{"formula": "S on O's site near the interface of amorphous HfO2 on monolayer MoS2", "case": "1.4 Å into the amorphous HfO2 from interface 2, at a site bonded to 3 Hf", "xc": "TASK", "remark": "one site in one model; a metastable level in HSE06; a nearby site is lower; a lower state of another sort isn't counted; includes a wider rearrangement of the stack; its depth differs with its charge; the same calculation in HSE06 missed its lab check", "(+4/+3) charge transition level above the VBM of monolayer MoS2 [eV]": 1.22}
{"formula": "interstitial H near the interface of amorphous SiO2 on monolayer MoS2", "case": "0.4 Å into the monolayer MoS2 from interface 2, bonded to 1 O at charge +1, bonded to 1 S at charge -1", "xc": "HISS", "remark": "one site in one model; a metastable level in HSE06; includes a wider rearrangement of the stack; the same calculation in HSE06 missed its lab check", "(+1/0) charge transition level above the VBM of monolayer MoS2 [eV]": 1.96}